DFT results

crystal, symmetry, functional, remark, net magnetization [μ_B/atom]
AlIrI2Br4, C2/c, r²SCAN+rVV10, -, 0.00
WO3, P6mm, r2SCAN, -, 0.00
PbBeF4, Pnma, r²SCAN+rVV10, -, 0.00
Al2SiO4F2, Pnma, r2SCAN, -, 0.00
NiCu2Au5, Pbam, r2SCAN, -, 0.00
CsGdF4, P21/m, r2SCAN, the magnetic order is undecided, 0.00
CaBe2As2, P-3m1, r²SCAN+rVV10, -, 0.00
Cs2HfS4, Cmcm, r²SCAN+rVV10, -, 0.00
BaCuN, C2/c, r²SCAN+rVV10, -, 0.00
Bi12AuGa11O48, C2/m, HSE06, the magnetic order is undecided, 0.01
Zr2Be2C3, R-3m, r2SCAN, -, 0.00
Cs3K(SO4)Te, R3m, HSE06, -, 0.00
ScAl3N4, Pmn21, r2SCAN, -, 0.00
Ta3C2As2, P-3m1, r2SCAN, -, 0.00
Nd8As7AtO32, P1, r2SCAN, 4f moments left out, 0.00
TlIn3Ge4O14, R-3m, r2SCAN, -, 0.00